Formula & Functional & Shortest interfacial Si–Cu bond, adsorbate Si to surface Cu [Å] & Shortest interfacial Si–Al bond, adsorbate Si to surface Al [Å] & Adsorbate C–H bond length [Å] & Adsorbate C–Si bond length [Å] \\
\hline
Si(CH3)2 on θ-CuAl2(101), Al/Cu termination & rev-vdW-DF2 & 2.29 & 2.51 & 1.10 & 1.89 \\